Calculations on BaBiCuTe3 in P2_1/m with r²SCAN+rVV10 yield a mean Bader charge (Ba) of 1.38 e, a mean Bader charge (Bi) of 0.90 e, a mean Bader charge (Cu) of 0.17 e and a mean Bader charge (Te) of -0.82 e.
Calculations on SrGaSn in P3m1 with DFT-r2SCAN yield a wavelength (dip in reflectance) of 500 nm and a reflectance (dip in reflectance) of 36 %.
Calculations on BaCuPuO5 in C2/c with r²SCAN+U yield a nearest neighbours (Cu–O) of 1.91 Å, a nearest neighbours (Pu–O) of 2.01 Å and a nearest neighbours (Ba–O) of 2.59 Å.
Calculations on C5H6O2 in P2_12_12_1 with r²SCAN+rVV10 shifted to the HSE06 gap yield an onset of direct absorption at 1 per μm of 3.99 eV, a calculated onset above band gap of 0.16 eV, an onset of direct absorption at 10 per μm of 4.32 eV, a direct absorption at 589 nm of 0.00 per μm and an efficiency of an ideal solar cell 0.5 μm thick by direct absorption of 0.0 %.
With r²SCAN+rVV10, we obtain for Pt2GaSe3 in P-3m1 a states at Fermi level with spin-orbit coupling of 0.22 per eV per atom.
With DFT-r2SCAN, we obtain for HfZrMnRu in P4mm an electrons per atom (filled shells, Ru 4d) of 7.4 and a band centre from the Fermi level (filled shells, Ru 4d) of -2.71 eV.
Calculations on Ta4Fe7Si6 in Im-3m with DFT-r2SCAN yield a mean Bader charge (Ta) of 1.33 e, a mean Bader charge (Fe) of -0.36 e and a mean Bader charge (Si) of -0.47 e.
With DFT-r2SCAN, we obtain for Mn2NiPtN in P4/mmm a mean Bader basin volume (Mn) of 9.4 Å³, a mean Bader basin volume (Ni) of 10.3 Å³, a mean Bader basin volume (Pt) of 21.2 Å³ and a mean Bader basin volume (N) of 8.8 Å³.